DFT results

F-substituted monolayer MoS2 (1.4 F per nm² on S sites), recoil ejection of MoF from the surface, outward kick normal to the surface on all of MoF including shared ligands, 5 Mo-S and 2 F-Mo bonds to the surface, Mo 1.58 Å below the highest atom, A = 1.40 nm², T = 0 K by DFT (r2SCAN) => average QTAIM charge of the S atoms directly bonded to it before the impulse -0.56 e